DFT results

Calculations on the cubic Cu7S4(100) surface (space group P-43m) with the study of adsorption in HSE06+D4 (starting from r²SCAN's structures) yield an energy of adsorption of hydrogen from D4-corrected HSE06 of -0.54 eV.
With r²SCAN, we obtain for Ti4AlSb2 (space group I4/mcm) a mean atomic volume of 19.5 Å³ per atom.
Calculations on monoclinic CuO3Pa (space group C2/m) with r²SCAN yield an enthalpy of formation of -2.72 eV atom⁻¹.
Calculations on monoclinic Ba4Cu4GaMn (space group P2/m) with r²SCAN+rVV10 (remark: the magnetic order is undecided) yield a total magnetic moment per atom of 0.00 Bohr magnetons per atom.
Calculations on orthorhombic BaLa2O4 (space group Pnma) with r²SCAN+rVV10 yield a total magnetic moment per atom of 0.00 Bohr magnetons per atom.
With r²SCAN+rVV10, we obtain for hexagonal AgAsBa2Se (space group P63/mmc) a theoretical density of 5.80 g/cm³, a formation energy ΔE_cp relative to the most competing phases of 3 meV/atom and an E_coh per atom of 4.20 eV atom⁻¹.
Calculations on rhombohedral CsHf5N8Sc2 (space group R-3m) with r²SCAN yield a B_0 of 185 GPa.
With r²SCAN, we obtain for the orthorhombic Ni5Si(010) surface (space group Cmmm) a surface energy per unit area of 2.40 J/m².